Computed values

Q: What does r²SCAN+rVV10 give for RhAu3Sn4 in P-3m1?
A: The magnetic moment is 0.0 Bohr magnetons per atom.

Task: estimate the rev-vdW-DF2 result for HfGeTe₄ in Cmc2₁, orthorhombic.
Answer: magnetic moment 0.0 Bohr magnetons per atom

Task: estimate the r²SCAN result for InSn₂SbO₈ in C2/m, monoclinic.
Answer: magnetic moment 0.0 Bohr magnetons per atom

Q: What does r²SCAN+D4 give for Ga₁₃Sb₁₀H₃Te₃ in Cm, monoclinic?
A: The magnetic moment is 0.0 Bohr magnetons per atom.